When solid Zn(C14H24N)(C5Me5) (C14H24N has SMILES Cc1c(C)c(C)[c-](CCCN(C)C)c1C) (molecular solid crystallizing in P21/c, primitive cell containing 4 formula units) is calculated with rev-vdW-DF2, the mean Zn-C bond length is 2.067 Å, the mean Zn-N bond length is 2.175 Å, the shortest intermolecular C-H contact is 2.63 Å, the shortest intermolecular H-H contact is 2.21 Å and the shortest intermolecular C-C contact is 3.40 Å.